Computed values

compound, symmetry, system, theory, remark, result
HfRhIrPt, Pmmm, -, r2SCAN, -, Vzz(Ir) -6.69 ×10²¹ V/m²; iridium electric field gradient (EFG) asymmetry parameter 0.07; magnitude of CQ(Ir) 132 MHz; highest Ir NQR frequency 66.1 MHz; Vzz(Pt) 5.24 ×10²¹ V/m²; platinum electric field gradient (EFG) asymmetry parameter 0.92
TiCr₂Al₅, I4/mmm, -, r2SCAN with spin–orbit coupling, -, MAE density 0.049 MJ/m³; magnetocrystalline energy 0.018 meV per magnetic atom
TiIr₃(111)/SiC₂N₄(111), -, -, r2SCAN+rVV10, this method failed a lab check: work of separation, work of separation W_sep 1.10 J/m^2
SnSbO₄, Cmmm, at a temperature of 600 K, r2SCAN, -, phonon frequency below which 50% of the heat is carried for a grain size of 100 nm 105 cm^-1; phonon frequency below which 90% of the heat is carried for a grain size of 100 nm 382 cm^-1
Ti₂MnIr, P4/mmm, -, r2SCAN, -, Vzz(Ir) 23.7 ×10²¹ V/m²; iridium electric field gradient (EFG) asymmetry parameter 0.00; magnitude of CQ(Ir) 468 MHz; highest Ir NQR frequency 234 MHz
Ca₂Au₂Al₃, C2/m, -, r2SCAN, -, Vzz(Au) -10.9 ×10²¹ V/m²; gold electric field gradient (EFG) asymmetry parameter 0.33
paracostibite cobalt antimony sulfide, -, electron carriers, r2SCAN with spin–orbit coupling, "The undoped crystal's own electrons and holes change the coefficient by 10 μV/K or more up to 10¹⁹ per cm³ at 600 K and up to 10²⁰ at 900 K, and the second set's often at heavier doping and lower temperature too. Those values hang on the gap, and on giving electrons and holes the same relaxation time. r2SCAN usually makes a gap too narrow", maximum S²σ/τ at 600 K 44 ×10¹⁰ W/(m K² s); maximum S²σ/τ at 900 K 63 ×10¹⁰ W/(m K² s)
MgCd₄S₅, I4̄, point defect Cdᵢ, r2SCAN+rVV10 with HSE06 band edges, further charges may be stable, transition level ε(+/2+) measured from the VBM 2.42 eV; transition level ε(+/2+) measured down from the CBM 0.16 eV; transition level ε(0/+) measured from the VBM 2.51 eV; transition level ε(0/+) measured down from the CBM 0.08 eV